| Formula | Symmetry | System | Method | Remark | Theoretical bandgap energy [eV] |
|---|---|---|---|---|---|
| hexagonal scandium manganese aluminum silicide (Sc₃MnAl₃Si₂) | P6̄2m | (101̄0) facet, 11.4 Å slab | HSE06 | not the ground state | 0.00 |
| tetragonal Ta₂Cr intermetallic | I4/mmm | (001) facet, 14.5 Å slab | r2SCAN+rVV10 | - | 0.00 |
| monoclinic lead tin sulfide (Pb₃SnS₄) | C2/m | (010) facet, 6.2 Å slab | HSE03 | - | 0.00 |
| TlHF₂ | - | film, in (100) orientation,, thickness t ≈ 9 Å (ordered-cell indices), Cl substitution at the outermost F sites | HSE06 | - | 3.65 |
| Fe4Co2SnSi | P-4m2 | - | HSE03 | - | 0.00 |
| monoclinic PdAu₂Cu₂Zn₂ intermetallic | C2/m | (001) facet, 18.8 Å slab | HSE06 | - | 0.00 |
| IrCo7Ni2 | C2/m | (100) surface, 6.2 Å film | HISS | - | 0.00 |
| Ti4AlSb | C2/m | (110) surface, 6.8 Å film | HSE06 | - | 0.00 |
| orthorhombic Mg₂LaY₂ intermetallic | Cmcm | - | HSE06 | - | 0.00 |
| orthorhombic barium magnesium oxide (BaMg₂O₃) | Immm | - | r²SCAN | - | 3.75 |
| monoclinic Ti₄N₄SO | Cm | - | HSE06 | - | 2.77 |
| InGaSe2 | Pmma | sheet, 2 layers | HSE06+D3 | - | 2.07 |